- alpha-cristobalite SiO2 (101) surface carrying 4.9 × 10¹⁴ single silanols/cm², band of the antisymmetric N-H stretch of NH2 bonded to Hf (one mode per cell) at the reacting site after the step O-HfI3* + NH3 → O-HfI2(NH2)* + HI (earlier: HfI4 binds at O-H and loses I as HI), in-plane cell area of 1.6 nm²: DFT (PBEsol) (remark: such values missed their lab check in r2SCAN+rVV10; another conformer than in r2SCAN+rVV10; the product may have lower forms) harmonic frequency ω 3476 cm⁻¹
- β-Si3N4(0001) with 6.0 NH2 and 6.0 NH per nm², band of the bend of NH bonded to Hf and N (mixed with the twist of NH2 bonded to Hf and N; one mode per cell) at the reacting site after the step N-HfCl3* + N2H4 → N-HfCl2(NHNH2)* + HCl (earlier: HfCl4 binds at N-H and loses Cl as HCl), 1.5 nm² cell: r2SCAN+rVV10 (remark: such values missed their lab check in r2SCAN+rVV10; the product may have lower forms) harmonic frequency ω 1374 cm⁻¹, ω_harm (D in place of H) 1043 cm⁻¹
- bare monoclinic HfO2 (-111) slab, band of the rock of CH3 bonded to Si (the highest in wavenumber of 3 such; 2 modes per cell) at the reacting site after the step SiMe2(NMe2)2 → SiMe2(NMe2)* + NMe2*, in-plane cell area of 1.3 nm²: r2SCAN+rVV10 (remark: such values missed their lab check in r2SCAN+rVV10; the product may have lower forms) ω_harm (intensity-weighted mean) 836 cm⁻¹, ω_harm (D in place of H) 708 cm⁻¹